Computed values

Formula	Space group	Theory	Result
BiIn2NiO6	R3, #146	r2SCAN+U	sizes of spin moments (with spin-orbit coupling, Ni) 1.67 μB; net spin moment (with spin-orbit coupling) 1.20 μB per formula unit
GdO6PaSr2	Fm-3m, #225	r²SCAN	sizes of spin moments (with spin-orbit coupling, Gd) 6.79 μB
HfFe2Si2	I4/mmm	r²SCAN	sizes of spin moments (with spin-orbit coupling, Fe) 2.50 μB
NiO6SbV	P-31c, #163	r2SCAN+U	sizes of spin moments (with spin-orbit coupling, Ni) 1.74 μB